With r2SCAN+U, we obtain for Ba2NpMoO6 (I4/m) a cell volume per atom of 15.2 Å³/atom. With r2SCAN+rVV10, we obtain for the (221) surface plane of lutetium tetraboride (P4/mbm) a vacuum work function of 4.01 eV.